Calculated properties

* RuZrN₂ [C2/m]: PET-OMat-S (machine-learned potential) atomic volume 10.7 Å3/atom
* PdAg₆ [R-3m], under an applied pressure of 10 GPa: r2SCAN DOS near EF (about ±0.2 eV) 0.243 states/eV per atom
* Hf₃Mo₂Se₉Te [P3m1], under an applied pressure of 1 GPa: rVV10 atomic volume 23.7 Å3/atom
* Hf₃S₅Te [P31m]: vdW-DF-cx directional harmonic mean hole mass ⟨1/mh*⟩⁻¹ 0.350 m_0